Simulation summary

Bi3Y8SbTe4 [R-3m] by r2SCAN+rVV10 => states at the Fermi level 0.39 per eV per atom
Hf4PN3 [P6_3/mmc] by r²SCAN => states at the Fermi level 0.17 per eV per atom
W2Mo13 intermetallic [P-1] by r²SCAN => states at the Fermi level 0.52 per eV per atom
niobium platinum selenide Nb2PtSe6 [C2/m] by r2SCAN+rVV10 => states at the Fermi level 0.34 per eV per atom
HfFe3Zn9 intermetallic [C2/m] by r²SCAN => states at the Fermi level 0.38 per eV per atom
LaCuH4 [P21/m] by r²SCAN => states at the Fermi level 0.045 per eV per atom
zirconium palladium phosphide Zr3Pd4P4 [Immm] by r²SCAN => states at the Fermi level 0.28 per eV per atom
MgPdZn11 intermetallic [C2/m] by r²SCAN => states at the Fermi level 0.29 per eV per atom
Pd5CuGa6 intermetallic [Cmmm] by r²SCAN => states at the Fermi level 0.26 per eV per atom
titanium rhodium arsenide TiRh5As [P4/mmm] by r²SCAN => states at the Fermi level 0.58 per eV per atom
BaSn5 intermetallic [Immm] by r²SCAN => states at the Fermi level 0.41 per eV per atom
La3RhGa3 intermetallic [C2/m] by r²SCAN => states at the Fermi level 0.71 per eV per atom